- α-cristobalite SiO2(101) with 4.9 single silanols per nm², band of the bend of OH bonded to Hf and Si (one mode per cell) at the reacting site after the step Hf-O-H* + Hf(NMe2)4 → Hf-O-Hf(NMe2)3* + HNMe2 (earlier: HfCl4 binds at O-H and loses Cl as HCl, then H2O replaces the grafted group's Cl with OH, releasing HCl (three times)), 1.6 nm² cell: r²SCAN+rVV10 (remark: not checked against measurements; the product may have lower forms) surface-normal component of the infrared intensity per cell 1.0 km/mol
- loss of one I atom from adsorbed MoO2I2 to the Mo(321) surface, leaving MoO2I* and I*, at an oxygen precoverage of 10.8 atoms per nm², 1.11 nm² cell: rev-vdW-DF2 (remark: this method missed its lab check on clean surfaces' barriers; the layer rearranges into a higher form than its reference, and a lower one may exist; it may split as it lands) activation energy from the adsorbed reactant 0.44 eV
- 4H-SiC, Mg–Ti defect pair (Mg_Si–Ti_Si), in its lowest form at each charge: HSE06 (remark: the spin is unsure; not checked against measurements) lowest eigenvalue of the elastic dipole tensor in charge state 0 (positive for lattice expansion) 15.8 eV, intermediate eigenvalue of the elastic dipole tensor in charge state 0 (positive for lattice expansion) 18.7 eV, largest principal value of the elastic dipole tensor in charge state 0 (positive for lattice expansion) 21.3 eV
- a-InGaZnO (In:Ga:Zn = 1:2:1), O atom (bonded to 1 In, 2 Ga and 1 Zn at 2.00 to 2.19 Å), defect-free, quenched sample 5: LAK on r²SCAN geometries (remark: such values missed their lab check; a learned potential made the glass) C_Q(¹⁷O) -1.50 MHz
- rutile SnO2, Ta–vacancy defect pair (Ta_Sn–V_Sn), charge -2, spin 1/2, about C1 symmetry, nucleus: Ta with 6 O at 1.82 to 2.15 Å, part of the defect, 5.03 Å from the atom with the most spin: PBEsol on HSE06 geometries (remark: transition-metal guests' couplings missed their lab check; the PAW potential made test molecules' isotropic parts too large; the isotropic part lacks core polarization) Fermi contact term of the ¹⁸¹Ta hyperfine coupling -0.33 MHz
- the reaction CH3OH* → CH3O* + H* on Ru(10-15) precovered with 1.2 dmpd per nm², 1.69 nm² cell, dmpd: 2,4-dimethylpentadienyl: RPBE//rev-vdW-DF2 (remark: any barrier to entering the layer is left out) transition-state energy relative to the gas-phase reactant 0.30 eV
- tungsten silicide WSi2, step running along the [3-31] direction on the (110) facet, C11b structure, unreconstructed, one layer high: PBEsol (remark: the same calculation in r2SCAN+rVV10 missed its lab check) E_step per unit length (extrapolated to L → ∞ from terrace widths L = 3.4–10.2 Å) 132.0 meV/Å
- amorphous ternary oxide containing indium and zinc in a mole ratio of 5 to 1, O atom (bonded to 2 In and 1 Zn; 2.54 Å from the defect) at an O vacancy holding one H (charge +1; as H on metal; the missing O was bonded to 4 In; nearest metals In at 2.0 Å, In at 2.4 Å, In at 2.4 Å, In at 2.9 Å and In at 3.4 Å): r²SCAN (remark: such values missed their lab check; a learned potential made the glass) C_Q(¹⁷O) 6.17 MHz, η_Q 0.34
- amorphous ternary oxide containing gallium and zinc in a mole ratio of 1 to 2, O atom (of a hydroxyl; neighbours Ga at 1.99 Å (which has 3 O), Zn at 2.01 Å (4 O), Zn at 2.08 Å (4 O); H at 1.033 Å; 1.03 Å from the defect) at interstitial H (charge -1; as a hydroxyl; nearest metals Ga at 2.4 Å, Zn at 2.5 Å, Zn at 2.5 Å, Zn at 2.7 Å and Zn at 2.7 Å): LAK ΔSCF on r²SCAN geometries (remark: a learned potential made the glass; metals trap two of the electrons, and in HSE06 such forms are almost never as stable as charge +1; includes a lasting rearrangement of the glass; without the cell's charged background, about 0.2 eV higher per unit of positive charge) O 1s core-level binding energy shift relative to the O average in the defect-free film 1.07 eV
- AlN(0001) with three F for every four top Al atoms, recoil ejection of AlF from the surface, kick along the outward normal to the group AlF as a whole with ligands that it shared with its neighbours, which has 3 Al-N and 1 F-Al bonds to the surface and whose Al lies 1.81 Å below the highest atom, 1.00 nm² cell at 0 K: PBEsol on r²SCAN geometries (remark: not checked against measurements) energy to remove a neutral AlF fragment to infinity without any relaxation 9.93 eV
- indium gallium zinc oxide InGaZnO4 (space group #10), Sn–F defect pair (Sn_Ga–F_i), with its cations ordered, net spin 1 μB at charge +1 and 0 μB at charge 0: HISS (remark: one vibration describes it poorly; such barriers missed their lab check, and real ones can be far lower) classical barrier to electron trapping by the defect in charge state +1, from configuration-coordinate curves 0.10 eV
- rutile GeO2 (P42/mnm) doped with H on 1.04% of the O sites (7.5×10²⁰ cm⁻³), periodic array of neutral dopants, at the undoped r2SCAN lattice, no spin-orbit coupling: r²SCAN (remark: not checked against measurements) M_rms·V_cell for dopant scattering of electrons (q = 0.62 Å⁻¹, states 1.07 eV from E_c) 220 eV Å³